Simulation summary

[HISS] Pb3CdSeTe3 [Cm], (010) surface, 11.0 Å film: ionization energy = 5.07 eV
[GGA-PBEsol] (010)-oriented Ag2SiTe3 surface [Cc, no. 9], 6.6 Å film: ionization energy = 5.13 eV
[r²SCAN] (010)-oriented Cs2SrZn2S4 surface [C2/m, no. 12], 8.1 Å film: ionization energy = 4.27 eV
[GGA-PBEsol] CuC4N2H4Cl2, mercury substituting for copper in a sheet, 1 in 4 (remark: doubtful: the cells may be in different spin or electronic states, so their differences needn't come from the stated change): ionization energy = 5.49 eV
[GGA-PBEsol] (11-20)-oriented CsNaHgF6 surface [P312, no. 149], 5.9 Å film: ionization energy = 7.64 eV
[HSE06] InGa4As5 [I-4m2], (100) surface, 4.1 Å film: ionization energy = 5.50 eV
[rMGGAC] AgIBr2 [C2/m], (100) surface, 11.0 Å film: ionization energy = 6.10 eV
[r²SCAN+D3(BJ)] MoSSe [R3m], sheet, 1 layer (remark: doubtful): ionization energy = 6.22 eV
[LDA] (100)-oriented In5P2As3 surface [I-4m2, no. 119], 8.5 Å film: ionization energy = 5.17 eV
[LDA] α-Sn [Fd-3m], (311) surface, 9.9 Å film, hydrogen-capped: ionization energy = 4.77 eV
[r²SCAN+D3(BJ)] (001)-oriented VTaO4 surface [P21/c, no. 14], 5.0 Å film: ionization energy = 4.92 eV
[HSE06] (11-20)-oriented SrHOCl surface [P63mc, no. 186], 4.1 Å film: ionization energy = 7.31 eV